{"compound": "Al4AuNiSr2", "space_group": "Amm2, no. 38", "system": "-1% biaxial strain in the (001) plane", "method": "r²SCAN", "lattice parameter a [Å]": 7.240, "lattice parameter b [Å]": 4.127, "lattice constant c [Å]": 11.67, "mass per unit volume [g/cm^3]": 5.133, "nearest-neighbor distance averaged over all atoms [Å]": 2.637, "shortest Al–X distance (X in the first shell) [Å]": 2.423}
{"compound": "TiHfF6", "space_group": "Fm-3m, no. 225", "method": "SevenNet-l3i5 (machine-learned potential)", "remark": "doubtful: the cell is unstable against strain in DFT", "Voigt–Reuss–Hill shear modulus [GPa]": 18.67, "Hill-averaged Young's modulus [GPa]": 48.92, "stiffness matrix element C11 [GPa]": 144.5, "stiffness matrix element C12 [GPa]": -7.80, "stiffness matrix element C44 [GPa]": 3.09, "Poisson's ratio νH in the Hill approximation": 0.310}
{"compound": "AuNi2ZrHf", "space_group": "Cmmm, no. 65", "system": "+2% biaxial strain in the (001) plane", "method": "HSE06", "remark": "doubtful", "DOS near EF (about ±0.2 eV) [states/eV per atom]": 0.338}
{"compound": "TaSn2ScO6", "space_group": "Fm-3m, no. 225", "method": "LDA", "remark": "doubtful: it includes the strain energy of another functional's geometry", "ΔEf [eV atom⁻¹]": -2.55}
{"compound": "MnNb4", "space_group": "I4/m, no. 87", "method": "HSE06", "DOS near EF (about ±0.2 eV) [states/eV per atom]": 0.744, "Voigt–Reuss–Hill shear modulus [GPa]": 40.94, "Hill-averaged Young's modulus [GPa]": 114.7, "stiffness matrix element C11 [GPa]": 234.5, "stiffness matrix element C12 [GPa]": 179.1, "stiffness matrix element C13 [GPa]": 156.0}
{"compound": "Rb2K2AuBr2Cl", "space_group": "P2/m", "system": "+3.6% biaxial strain in the (001) plane, other dimensions held", "method": "PBEsol", "calculated bandgap energy [eV]": 3.25}
{"compound": "PtZn7Ag", "space_group": "Fmm2", "method": "MACE-MPA-0 (machine-learned potential)", "K0 [GPa]": 89}
{"compound": "TaVCSe2", "space_group": "P3m1, no. 156", "method": "HSE06+D3(BJ)", "DOS near EF (about ±0.2 eV) [states/eV per atom]": 0.156, "Voigt–Reuss–Hill shear modulus [GPa]": 78.69, "Hill-averaged Young's modulus [GPa]": 186.4, "stiffness matrix element C11 [GPa]": 313.2, "stiffness matrix element C12 [GPa]": 54.38, "stiffness matrix element C13 [GPa]": 28.54}
{"compound": "Cd2Ag3AsO6", "space_group": "C2/m, no. 12", "method": "r²SCAN", "Voigt–Reuss–Hill shear modulus [GPa]": 28.59, "Hill-averaged Young's modulus [GPa]": 79.44, "Poisson's ratio νH in the Hill approximation": 0.389, "longitudinal sound velocity vl (polycrystalline) [km s⁻¹]": 4.724, "transverse sound velocity vt of the polycrystalline aggregate [km s⁻¹]": 2.010}
{"compound": "Ga2Al2S5Se", "space_group": "C2, no. 5", "system": "-1.5% biaxial strain in the (001) plane", "method": "SevenNet-l3i5 (machine-learned potential)", "E_strain [meV per atom]": 4.966, "avg. in-plane stress (+ = tension) [GPa]": -2.892}
{"compound": "SiO2", "space_group": "P6222", "system": "-1.6% uniaxial strain along [0001]", "method": "non-SCC DFTB (tight binding)", "E_strain [meV per atom]": 0.989, "uniaxial stress σ (positive in tension) [GPa]": -1.492}
{"compound": "sulphur trioxide", "space_group": "P-421c, no. 114", "system": "at 2 GPa", "method": "r2SCAN+D3(BJ)", "relative change in volume ΔV/V0 [%]": -7.741}
{"compound": "ZnCd3S3Se", "space_group": "Amm2, no. 38", "method": "MACE-MPA-0+D3(BJ) (machine-learned potential)", "Voigt–Reuss–Hill shear modulus [GPa]": 15.49, "Hill-averaged Young's modulus [GPa]": 42.59, "Poisson's ratio νH in the Hill approximation": 0.375, "longitudinal sound velocity vl (polycrystalline) [km s⁻¹]": 3.975, "transverse sound velocity vt of the polycrystalline aggregate [km s⁻¹]": 1.780, "Debye temperature from elastic wave velocities [K]": 205.7}
{"compound": "MoTa4S10", "space_group": "R3m, no. 160", "system": "on the lattice of Ta4MoSe10", "method": "rVV10", "DOS near EF (about ±0.4 eV) [states/eV per atom]": 0.569}
{"compound": "Mg2Sc2Pd3Pt9", "space_group": "Cm", "system": "Cm order with 42% unlike pairs", "method": "PET-OMAD-S (machine-learned potential)", "ΔEf [eV atom⁻¹]": -0.79}
{"compound": "tin(II) telluride", "space_group": "Pnma, no. 62", "system": "+2.4% biaxial strain in the (100) plane", "method": "HSE06", "calculated smallest direct gap [eV]": 1.008, "lab value": "unstrained SnTe (NaCl type, Fm-3m): band gap = 0.18 eV (300 K)"}
{"compound": "GaNiRu2Sc4", "space_group": "R-3m, no. 166", "method": "r²SCAN", "ΔEf [eV atom⁻¹]": -0.62}
{"compound": "ZrTa4CrB6", "space_group": "P2/m, no. 10", "method": "r2SCAN+rVV10", "cell volume per atom [Å³/atom]": 11.8}
{"compound": "Ni2AgPb", "space_group": "Fm-3m", "method": "RPA@r2SCAN", "remark": "doubtful: it includes the strain energy of another functional's geometry", "ΔEf [eV atom⁻¹]": 0.17}
{"compound": "Mn4MgSe2Te3", "space_group": "I-4m2, no. 119", "system": "spins alternating (100) planes", "method": "r²SCAN", "magnetic moment per atom [μB/atom]": 0.00}
{"compound": "Zr2CoSb", "space_group": "P21/m", "method": "PBEsol", "lowest zone-center optical phonon frequency (negative if imaginary) [cm-1]": 75.76}
{"compound": "AlBrI2", "space_group": "P-1, no. 2", "system": "at 8 GPa", "method": "HSE06+D3", "calculated bandgap energy [eV]": 1.53}
{"compound": "Ga2Ag2ScSr", "space_group": "P-3m1, no. 164", "system": "+1.5% uniaxial strain along [0001]", "method": "SevenNet-0 (machine-learned potential)", "cell volume per atom [Å³/atom]": 23.2}
{"compound": "ZnBa2B2O6", "space_group": "R-3m, no. 166", "method": "r²SCAN", "mass per unit volume [g/cm^3]": 5.524, "nearest-neighbor distance averaged over all atoms [Å]": 1.702, "lattice parameter a [Å]": 5.365, "lattice constant c [Å]": 16.55, "average Zn-site bond length (6 nearest neighbors) [Å]": 2.137}
{"compound": "SmSF", "space_group": "P4/nmm, no. 129", "system": "at 12 GPa", "method": "r²SCAN", "magnetic moment per atom [μB/atom]": 1.67}
{"compound": "half-Heusler NiTiGe", "space_group": "F-43m, no. 216", "method": "HSEsol", "cell volume per atom [Å³/atom]": 14.3}
{"compound": "Pd4Ir3La2", "space_group": "Fmmm, no. 69", "method": "r²SCAN", "mass per unit volume [g/cm^3]": 12.69, "nearest-neighbor distance averaged over all atoms [Å]": 2.754, "lattice parameter a [Å]": 5.253, "lattice parameter b [Å]": 9.313, "lattice constant c [Å]": 13.70, "average Ir-site bond length (8 nearest neighbors) [Å]": 2.703}
{"compound": "Ca2SmIr", "space_group": "Cmcm", "method": "HSE06", "cell volume per atom [Å³/atom]": 31.3}
{"compound": "WMoO6", "space_group": "P4mm, no. 99", "system": "-2% biaxial strain in the (001) plane", "method": "r²SCAN", "remark": "doubtful: two programs disagree under PBEsol", "lattice constant c [Å]": 4.122, "shortest Mo–X distance (X in the first shell) [Å]": 1.700, "ε⊥ (normal to the (001) plane) [%]": 2.722}
{"compound": "SnZn2Ir4Fe", "space_group": "P4/mmm, no. 123", "method": "PBEsol", "remark": "without LO-TO splitting", "maximum zone-center phonon frequency (no LO-TO splitting) [cm-1]": 253}
{"compound": "OBr2", "space_group": "I41/amd, no. 141", "system": "at 0.5 GPa", "method": "PBEsol+D3", "DOS near EF (about ±0.4 eV) [states/eV per atom]": 0.457}
{"compound": "Cu2Pt5Zr", "space_group": "I4/mmm, no. 139", "method": "EAM (force field)", "Voigt–Reuss–Hill shear modulus [GPa]": 35.02, "Hill-averaged Young's modulus [GPa]": 98.67, "stiffness matrix element C11 [GPa]": 225.9, "stiffness matrix element C12 [GPa]": 155.1, "stiffness matrix element C13 [GPa]": 170.0, "stiffness matrix element C33 [GPa]": 188.4}